Calculated properties

Au2HgSiSTe2Se (Cm) / PBEsol+D3 (remark: doubtful: it includes the strain energy of another functional's geometry) / mixing enthalpy with respect to Cm Au2HgSiSSe3 and Cm Au2HgSiSTe3 1.671 meV per atom
Au2HgSiSTeSe2 (Cm) / optPBE-vdW (remark: doubtful: it relaxed to a cell whose proportions differ from the given one's by over 8%) / mixing enthalpy with respect to Cm Au2HgSiSSe3 and Cm Au2HgSiSTe3 1.651 meV per atom